| formula | symmetry | theory | C_abs/V of a small sphere in water (400–700 nm) [μm²/μm³] | C_abs/V of a small sphere in water (700–1350 nm) [μm²/μm³] |
|---|---|---|---|---|
| Ca-Mg-Zn compound Ca2MgZn2 | C2/c | DFT (r2SCAN) | 37 | 2.8 |
| lanthanum palladium tin germanide La2Pd4SnGe3 | P-4m2 | DFT (r2SCAN) | 24 | 6.6 |
| Mg-Nb-Pt compound Mg3NbPt4 | P4/mmm | DFT (r2SCAN) | 17 | 3.6 |
| uranium iron germanide UFe2Ge2 | I4/mmm | DFT (r2SCAN) | 17 | 6.2 |
| Fe-Co compound Fe4Co | Fmmm | DFT (r2SCAN) | 15 | 5.5 |
| AgTe2O6 | P-31m | DFT (r2SCAN) | 7.0 | 11 |
| Ca-Mg-Ga compound CaMg3Ga2 | C2/m | DFT (r2SCAN) | 13 | 4.5 |
| Ti-Ga compound TiGa3 | I4/mmm | DFT (r2SCAN) | 8.5 | 3.6 |
| ordered Zr1.5Ti0.5Pd | P4mm | DFT (r2SCAN) | 14 | 3.6 |
| calcium lanthanum nickel carbide CaLaNi8C2 | P6/mmm | DFT (r2SCAN) | 16 | 4.9 |
| La-Sc-Cu compound LaScCu2 | P4/mmm | DFT (r2SCAN) | 21 | 7.1 |
| V-Rh compound VRh | Cmmm | DFT (r2SCAN) | 7.2 | 2.5 |